Calculations on Cs4PtO4(100) [I4/m, #87] (t_film = 8.5 Å) with r2SCAN yield a VBM depth below vacuum of 1.89 eV.
With HSE06, we obtain for the (001) surface of ZnO [Pbca] (8.4 Å film) a VBM depth below vacuum of 6.85 eV. Measurements on ZnO (P63mc) find an ionisation energy of 7.4 eV.
Calculations on Ga2Al3Sb5(100) [I-4m2, #119] (t_film = 6.5 Å) with LDA yield a VBM depth below vacuum of 4.97 eV.
Calculations on a sheet of RhPoBr with PBEsol yield a VBM depth below vacuum of 5.01 eV.
With r2SCAN+rVV10, we obtain for an atomically thin sheet of romarchite (SnO) (layer count 3) a VBM depth below vacuum of 4.44 eV. Measurements on SnO (P4/nmm) find an ionisation energy of 4.65 eV (film, p-type, measured in air, photoelectron spectroscopy in air).
With HSE06, we obtain for the (010) surface of SnSi6C [Cm] (7.3 Å film) a VBM depth below vacuum of 4.74 eV.
Calculations on CaCuAs(110) [I41md, #109] (t_film = 5.8 Å) with r2SCAN yield a VBM depth below vacuum of 3.99 eV.
Calculations on Rb2TeSe2(110) [Cmc21, #36] (t_film = 12.7 Å) with LDA yield a VBM depth below vacuum of 3.86 eV.